transition-state theory on rev-vdW-DF2//r²SCAN+rVV10 run on a-HfO₂ (6.7 OH/nm²), tetrakis(dimethylamido)hafnium adsorbed on a full inhibitor layer of butanoic acid (bound by nPrCOOH + OH* → C4H7O2* + H2O; 5.0 per nm²), in-plane cell area 1.19 nm², pressure of the gas 10 Pa (remark: not checked against measurements; one patch of a glass that a learned potential made; with estimated vibrations) finished: log10 θeq of the intact molecule at 250 °C, neglecting reactions = -10.1